Computed values

beta-indium monoselenide, neutral indium antisite on the selenium site (InSe), periodic cell with 32 atoms
functional: HSE06 hybrid DFT
remark: doubtful
net spin moment of the cell: 1 μB

Hf2TiS6 (space group C2/m), neutral Hf vacancy, 27-atom cell
functional: r2SCAN+D3(BJ)
remark: doubtful: the moment doesn't fit the electron count, so bands are partly filled on this k-mesh
net spin moment of the cell: 2.58 μB
largest spin moment on one atom: 0.395 μB

tetragonal MoPO₅ (space group P4/n), neutral phosphorus antisite on the molybdenum site (PMo), periodic cell with 28 atoms
functional: GGA-PBEsol
net spin moment of the cell: 3 μB
largest spin moment on one atom: 0.830 μB

YSc2N3 (space group C2/m), neutral Sc vacancy (site 1 of 2), 24-atom cell
functional: GGA-PBE
remark: doubtful: the moment doesn't fit the electron count, so bands are partly filled on this k-mesh
net spin moment of the cell: 1.595 μB
largest spin moment on one atom: 0.280 μB

tetragonal Al₂InSb₃ (space group I-4m2), neutral hydrogen interstitial (Hᵢ), periodic cell with 30 atoms
functional: GGA-PBEsol
net spin moment of the cell: 0.935 μB
largest spin moment on one atom: 0.130 μB

spinel cobalt chromite (space group Fd-3m), neutral chromium-site vacancy (VCr), periodic cell with 28 atoms
functional: r2SCAN meta-GGA
net spin moment of the cell: 6 μB
largest spin moment on one atom: 2.826 μB

InAlAsP (space group P3m1), neutral P interstitial, 36-atom cell
functional: revTPSS
remark: doubtful: the moment doesn't fit the electron count, so bands are partly filled on this k-mesh
net spin moment of the cell: 0.753 μB
largest spin moment on one atom: 0.148 μB

trigonal ordered GaSe₀.₅S₀.₅ (space group P3m1), zinc dopant on a gallium site (ZnGa) (site 4 of 8), doped with 12.5% zinc
functional: PBE+D3(BJ)
remark: doubtful
net spin moment of the cell: 0.156 μB
largest spin moment on one atom: 0.025 μB

tetragonal zirconium dioxide, phosphorus dopant on an oxygen site (PO), 1 of 16 replaced
functional: DFT-LDA
net spin moment of the cell: 0.998 μB
largest spin moment on one atom: 0.264 μB

tetragonal Au₄LaRbO₈ (space group I-4), neutral gold interstitial (Auᵢ), periodic cell with 28 atoms
functional: GGA-PBEsol
remark: doubtful: the moment doesn't fit the electron count, so bands are partly filled on this k-mesh
net spin moment of the cell: 0.770 μB
largest spin moment on one atom: 0.097 μB

Ba2CuO2Cl (space group R-3m), neutral Cl vacancy, 24-atom cell
functional: r2SCAN meta-GGA
net spin moment of the cell: 0.998 μB
largest spin moment on one atom: 0.013 μB

trigonal WSeTe (space group P3m1), bismuth dopant on a tellurium site (BiTe) (site 4 of 4), doped with 8.33% bismuth
functional: GGA-PBE
remark: doubtful
net spin moment of the cell: 0.000 μB
largest spin moment on one atom: 0.000 μB

orthorhombic yttrium orthoaluminate (space group Imma), neutral yttrium-site vacancy (VY), periodic cell with 40 atoms
functional: GGA-PBE
net spin moment of the cell: 2.983 μB
largest spin moment on one atom: 0.441 μB

monoclinic ordered Hf₀.₂₅Ti₀.₇₅O₂ (space group P2/m), chlorine dopant on an oxygen site (ClO) (site 3 of 4), doped with 6.25% chlorine
functional: GGA-PBEsol
net spin moment of the cell: 0.995 μB
largest spin moment on one atom: 0.378 μB

MgZnO2 (space group P-6m2), N substituting for O (next to 3 Mg and 2 Zn), 6.25% N
functional: GGA-PBEsol
net spin moment of the cell: 0.916 μB
largest spin moment on one atom: 0.274 μB

tetragonal PTO, hydrogen dopant on an oxygen site (HO) (next to 1 Ti), doped with 16.7% hydrogen
functional: GGA-PBE
remark: doubtful: the moment doesn't fit the electron count, so bands are partly filled on this k-mesh
net spin moment of the cell: 0.759 μB
largest spin moment on one atom: 0.456 μB